First-principles data

When the reaction 1/3 Pt(s) + CH3CH2I(g) → 1/3 PtI3(s) + 3/4 C(s) + 5/4 CH4(g) is calculated with rev-vdW-DF2 (remark: not checked against measurements), the reaction energy (electronic) is -1.06 eV, the Gibbs free energy change at 200 °C for gaseous reactants and products each at 1 bar is -1.07 eV, the Gibbs free energy change at 300 °C for gaseous reactants and products each at 1 bar is -1.07 eV and the Gibbs free energy change at 400 °C for gaseous reactants and products each at 1 bar is -1.06 eV. We ran PBEsol on HSE06 geometries on Ge_{In}-Zn_{In} in bixbyite diindium trioxide (charge +1, spin 1/2, on the In site with 6 O at a mean 2.18 Å and the In site with 6 O at a mean 2.19 Å, about C1 symmetry, nucleus: In with 6 O at 2.16 to 2.26 Å, 2.26 Å from the atom with the most spin) (remark: a lower, rearranged state exists) and found that its C_Q(¹¹⁵In) is 149 MHz and its net unpaired spin inside the atomic Voronoi polyhedron is -0.002 electrons.